{"compound": "NaCuC2", "space_group": "P4/mmm", "method": "r2SCAN", "CBM effective mass [m0]": 0.34}
{"compound": "BeHg2Se2Te", "space_group": "Imm2, no. 44", "method": "r2SCAN", "CBM effective mass [m0]": 0.06}
{"compound": "Sc5GaN6", "space_group": "P2/m, no. 10", "method": "rMS-RPBEl", "CBM effective mass [m0]": 0.27}
{"compound": "ZrTiS2Se2", "space_group": "P3m1, no. 156", "method": "r2SCAN-L", "CBM effective mass [m0]": 1.12}
{"compound": "Be2Sn2PAs3", "space_group": "C2, no. 5", "method": "PBEsol", "CBM effective mass [m0]": 0.30}
{"compound": "Na3ClF2", "space_group": "P-3m1", "method": "r2SCAN", "CBM effective mass [m0]": 0.54}
{"compound": "ScSbO4", "space_group": "Cmmm, no. 65", "method": "r2SCAN", "CBM effective mass [m0]": 0.36}
{"compound": "ScIn2AlN4", "space_group": "P2/m, no. 10", "method": "AM05", "CBM effective mass [m0]": 0.16}
{"compound": "Sr4GeTeI2", "space_group": "P2/m, no. 10", "method": "HISS", "CBM effective mass [m0]": 0.37}
{"compound": "CaH2CdO2Cl2", "space_group": "P3m1, no. 156", "method": "PBEsol", "CBM effective mass [m0]": 0.43}
{"compound": "BeCu2Br4", "space_group": "I-42m, no. 121", "method": "LDA", "CBM effective mass [m0]": 0.25}
{"compound": "SrPbBr3Cl", "space_group": "Pmm2, no. 25", "method": "PBEsol", "CBM effective mass [m0]": 0.39}
{"compound": "Zr2GeSnO8", "space_group": "I-4, no. 82", "method": "r2SCAN+rVV10", "remark": "doubtful", "CBM effective mass [m0]": 0.67}
{"compound": "Ca2AuN", "space_group": "R-3m, no. 166", "method": "r2SCAN", "CBM effective mass [m0]": 0.17}
{"compound": "In3AlS6", "space_group": "Cm, no. 8", "method": "HSE06+D3(BJ)", "CBM effective mass [m0]": 0.57}
{"compound": "CdBeZn2S4", "space_group": "P3m1", "method": "TM", "remark": "doubtful: the cell isn't fully relaxed", "CBM effective mass [m0]": 0.22}